HSE06 run on monoclinic hafnia in P21/c, S–H defect pair (S_O–H_i), O site with 3 Hf ligands, mean bond length 2.08 Å, net spin moment 1 μB when the charge is +2 and 0 μB when it is +1 (remark: it has rearranged away from the named sites; one charge is never the lowest (negative U); the host also self-traps holes; such barriers missed their lab check, and real ones can be far lower) finished: classical barrier for hole capture at charge state +1 (configuration-coordinate diagram) = 0.02 eV, Marcus barrier for hole capture in charge state +1 = 0.00 eV
HSE06 run on quartz (silica) in P3221, Zr–O defect pair (Zr_Si–O_i), total spin moment of 1 μB in the -1 charge state and 0 μB in the -2 charge state, with a metastable structure in the -2 charge state (remark: the carrier changes its orbital on the way; one vibration describes it poorly; such barriers missed their lab check, and real ones can be far lower) finished: classical electron-capture energy barrier from the crossing of the configuration-coordinate curves, initial charge -1 = 0.57 eV, nonradiative electron capture barrier in the Marcus approximation, charge state -1 before capture = 0.15 eV
r²SCAN run on HfZrO4 in Pc, Ag on Hf's site, net spin 0 μB at charge -1 and 1 μB at charge -2 (remark: from an extrapolated curve; such barriers missed their lab check, and real ones can be far lower) finished: classical electron-capture energy barrier from the crossing of the configuration-coordinate curves, initial charge -1 = 1.12 eV
HSE06 run on 4H-silicon carbide in P63mc, Y incorporated on the Si sublattice (Y_Si), at the k site of Si, total magnetic moment 1 μ_B for q = 0 and 0 μ_B for q = -1 (remark: from an extrapolated curve; such barriers missed their lab check, and real ones can be far lower) finished: classical barrier for hole capture at charge state -1 (configuration-coordinate diagram) = 0.12 eV
HSE06 run on monoclinic zirconium dioxide, As incorporated on the O sublattice (As_O), O site in a shell of 3 Zr, mean radius 2.09 Å, charge states +5 and +4 with net moments of 0 μB and 1 μB respectively, the +4 state being metastable (remark: it has rearranged away from the named sites; one charge is never the lowest (negative U); the host also self-traps holes; such barriers missed their lab check, and real ones can be far lower) finished: classical barrier for hole capture at charge state +4 (configuration-coordinate diagram) = 0.88 eV, Marcus barrier for hole capture in charge state +4 = 1.03 eV
DD-r2SCAN run on wurtzite gallium nitride in P63mc, Zn–vacancy defect pair (Zn_Ga–V_N), net magnetization 0 μB (q = +2), 1 μB (q = +1) (remark: one charge is never the lowest (negative U); from an extrapolated curve; such barriers missed their lab check, and real ones can be far lower) finished: classical electron-capture energy barrier from the crossing of the configuration-coordinate curves, initial charge +2 = 0.61 eV
r²SCAN run on sapphire (aluminum oxide), C–H defect pair (C_O–H_i), total spin moment of 1 μB in the +2 charge state and 0 μB in the +1 charge state, with a metastable structure in the +2 charge state (remark: one charge is never the lowest (negative U); such barriers missed their lab check, and real ones can be far lower) finished: classical electron-capture energy barrier from the crossing of the configuration-coordinate curves, initial charge +2 = 2.35 eV, classical barrier for hole capture at charge state +1 (configuration-coordinate diagram) = 0.04 eV, Marcus barrier for hole capture in charge state +1 = 0.05 eV